Compound, Case, Method, Remark, Computed ΔE_g on doping (host-like band edges) [eV]
AlAs (F-43m) at a substitutional Se doping level of 3.4×10²⁰ cm⁻³ (As-site dopant fraction x = 1.56%), "neutral dopants on a regular lattice, r2SCAN cell of the dopant-free crystal, SOC off", TASK on r2SCAN geometries, the same calculation in HSE06 missed its lab check, -0.026
In2O3 (Ia-3) with B on 3.12% of the In sites (9.5×10²⁰ cm⁻³), "periodic array of neutral dopants, site beside 6 O, at the undoped r2SCAN lattice, site symmetry 1, no spin-orbit coupling", HSE06 on r2SCAN geometries, "this method missed its lab check; another form is close in energy, and other methods may prefer it; other states lie between the host-like edges", -0.002